Compound  Space group  System  Method  Remark  Result
AgVI3  R-3  -  r2SCAN+U+rVV10  -  effective density of valence states at 300 K 2.2e+20 per cm³; distance to the next valence band of its spin 0.01 eV; distance to the valence top of the other spin 0.64 eV
orthorhombic Ni₂VTi₃  Pmma  -  r2SCAN  -  magnetic moment 0.00 μB per atom
orthorhombic Sn₂InBiS₅  Cmc2₁  -  r2SCAN shifted to the HSE06 gap+SOC  -  calculated onset above band gap 0.06 eV; onset of direct absorption at 10 per μm 1.92 eV; direct absorption at 589 nm 19 per μm; efficiency of an ideal solar cell 0.5 μm thick by direct absorption 31.2 %
rhombohedral PaNaP₂  R-3m  -  r2SCAN  -  hole mass (in the ab plane) 1.0 m_e; hole mass (along c) 1.6 m_e
monoclinic titanium(III) oxide (Ti₂O₃)  C2/m  -  r2SCAN+U  -  electron mass (at 6° from c) 1.3 m_e; electron mass (along b) 1.8 m_e; electron mass (at 6° from the normal to the bc plane) 2.3 m_e
orthorhombic Ru₂La₃Ge₇  Cmmm  -  r2SCAN  -  mean Bader charge (La) 1.50 e; mean Bader charge (Ru) -0.79 e; mean Bader charge (Ge) -0.42 e
monoclinic CdCuCl₄  C2/c  -  r2SCAN+rVV10  -  formation energy -1.09 eV per atom
tetragonal Cu₂Pd₉V  P4/mmm  -  r2SCAN  -  quadrupole coupling size (Cu) 1.44 MHz; highest NQR line (Cu) 0.719 MHz
orthorhombic ThLa₂SrN₄  Fmm2  -  r2SCAN  -  electron mass (along c) 0.81 m_e; electron mass (along a) 0.82 m_e; electron mass (along b) 1.4 m_e
monoclinic RbCuSe₂O₈  C2/m  -  r2SCAN  -  hole mass (along b) 1.1 m_e; hole mass (at 7° from the normal to the bc plane) 42 m_e
LaY2Mg3Ir2Pt  Amm2  193Ir Mössbauer spectrum  r2SCAN  -  isomer shift against Ir metal (Ir) 2.23 mm/s
tetragonal CuPd₆Pa  P4/mmm  -  r2SCAN  -  formation energy -0.55 eV per atom
monoclinic YLaCa₂Te₄  P2/m  -  HSE06  -  calculated band gap 0.00 eV
rhombohedral AgSbS₂O₈  R-3  -  r2SCAN  -  shear modulus 17.1 GPa; Young's modulus 45.6 GPa; Poisson ratio 0.33; density 4.55 g/cm³; hydrostatic bulk modulus 42.5 GPa; universal anisotropy index 1.1
tetragonal FeMnSrAs₂  I-4m2  -  HSE06  -  calculated band gap 0.51 eV
monoclinic FeAgF₅  C2/c  -  r2SCAN+U  -  Neel temperature 368 K; mean field temperature 586 K; Curie Weiss temperature -396 K; magnon bandwidth 255 meV; fastest magnon speed 27 km/s; slowest magnon speed 9.0 km/s
monoclinic AgPd₄Te  P2₁/m  -  r2SCAN  -  formation energy -0.20 eV per atom
rhombohedral Ga₉Sr₅  R-3m  -  r2SCAN  -  width of hyperbolic range 0.00 eV; mean interband ε2 from 800 to 2500 nm 39
tetragonal Rh₄FeTi₅  P4/mmm  -  r2SCAN  -  permittivity at 633 nm (ε1) 1.0; permittivity at 633 nm (ε2) 19
tetragonal In₂MgY  P4/mmm  -  r2SCAN  metallic, and in good metals electrons carry most of the heat  bulk over shear modulus 1.33; longitudinal sound speed 4.47 km/s; transverse sound speed 2.74 km/s; mean sound speed 3.02 km/s; Debye temperature 312 K; minimum lattice thermal conductivity 0.67 W/(m K)
rhombohedral Pd₄As₃Se₅  R3  -  r2SCAN  -  elastic constant (C15) -0.6 GPa
monoclinic PtBaP₂  P2/m  -  r2SCAN  -  states at Fermi level with spin-orbit coupling 0.09 per eV per atom
tetragonal Eu₃S₂F₄  I4/mmm  -  r2SCAN  -  mean Bader charge (Eu) 1.92 e; mean Bader charge (S) -1.21 e; mean Bader charge (F) -0.83 e
TlHg2UCl6  Fm-3m  -  r2SCAN+U  -  quadrupole coupling size (Cl) 14.4 MHz; highest NQR line (Cl) 7.20 MHz
triclinic C₂₆H₃₆Cd₂N₂Se₆  P-1  -  r2SCAN+rVV10 shifted to the HSE06 gap  -  refractive index at long wavelengths 1.89; electronic permittivity 3.58; refractive index at 589 nm 1.97; birefringence at long wavelengths 0.220; birefringence at 589 nm 0.265; Abbe number 14
orthorhombic VMgF₄  Cmmm  -  r2SCAN+U  -  gap slope with pressure 15.3 meV/GPa; calculated gap slope with log volume -1.61 eV; calculated least direct gap slope with log volume -1.75 eV; log moment slope with log volume 0.06; hydrostatic bulk modulus 106 GPa
Ag2MnI4  P-42m  -  r2SCAN+U+rVV10  -  energy above hull 53 meV/atom; density 5.16 g/cm³; formation energy with spin-orbit coupling -0.450 eV/atom
orthorhombic PtFe₃  Immm  -  r2SCAN  -  nearest neighbours (Fe–Fe) 2.49 Å; nearest neighbours (Fe–Pt) 2.57 Å
trigonal VSnMgF₆  P-31c  -  r2SCAN+U  -  mean Bader charge (Mg) 1.79 e; mean Bader charge (Sn) 1.71 e; mean Bader charge (V) 1.61 e; mean Bader charge (F) -0.85 e
hexagonal MnHf₆Sb₂  P-62m  -  r2SCAN  -  states at Fermi level with spin-orbit coupling 0.44 per eV per atom
monoclinic Bi₃ScBa₃  P2₁/c  -  r2SCAN+rVV10  -  electrons per atom (filled shells, Ba 5p) 6.0; band centre from the valence band top (filled shells, Ba 5p) -13.47 eV; electrons per atom (filled shells, Sc 3d) 1.7; band centre from the valence band top (filled shells, Sc 3d) -0.98 eV; electrons per atom (filled shells, Bi 6s) 1.8; band centre from the valence band top (filled shells, Bi 6s) -9.54 eV
tetragonal In₄K  I4/mmm  -  r2SCAN  metallic, and in good metals electrons carry most of the heat  electronic thermal conductivity by Wiedemann Franz at 300 K 36 W/(m K); bulk over shear modulus 2.22; longitudinal sound speed 3.05 km/s; transverse sound speed 1.62 km/s; mean sound speed 1.81 km/s; Debye temperature 174 K; minimum lattice thermal conductivity 0.36 W/(m K)